{"compound": "HfTiSi2", "space_group": "P21/m", "system": "(010) surface, 3.7 Å film", "method": "DFT-PBEsol", "D(E) averaged from about 0.2 eV below to about 0.2 eV above E_F [states/eV per atom]": 0.756}
{"compound": "ordered MnSe0.75Te0.25", "space_group": "No. 38", "method": "PBE+D3(BJ)", "D(E) averaged from about 0.2 eV below to about 0.2 eV above E_F [states/eV per atom]": 0.560, "DOS spin polarization near E_F [%]": 42.64, "largest local spin magnetic moment μ_spin [Bohr magnetons]": 1.560}
{"compound": "B20 nickel monosilicide (001)", "space_group": "No. 198", "system": "6.7 Å thick layer", "method": "WC", "D(E) averaged from about 0.2 eV below to about 0.2 eV above E_F [states/eV per atom]": 0.379}
{"compound": "GeNiPtSi (010)", "space_group": "No. 11", "system": "7.0 Å thick layer", "method": "DFT-PBEsol", "D(E) averaged from about 0.2 eV below to about 0.2 eV above E_F [states/eV per atom]": 0.446}
{"compound": "titanium monosilicide (010)", "space_group": "No. 65", "system": "12.4 Å thick layer", "method": "DFT-PBE", "D(E) averaged from about 0.2 eV below to about 0.2 eV above E_F [states/eV per atom]": 0.665}
{"compound": "hcp yttrium (10-11)", "space_group": "No. 194", "system": "8.2 Å thick layer", "method": "DFT-PBE", "D(E) averaged from about 0.2 eV below to about 0.2 eV above E_F [states/eV per atom]": 2.208}
{"compound": "chromium gallium carbide MAX phase (11-20)", "system": "7.1 Å thick layer", "method": "DFT-PBEsol", "remark": "doubtful", "D(E) averaged from about 0.2 eV below to about 0.2 eV above E_F [states/eV per atom]": 1.153}
{"compound": "NiPtW (100)", "space_group": "No. 44", "system": "6.8 Å thick layer", "method": "DFT-PBEsol", "D(E) averaged from about 0.2 eV below to about 0.2 eV above E_F [states/eV per atom]": 0.855}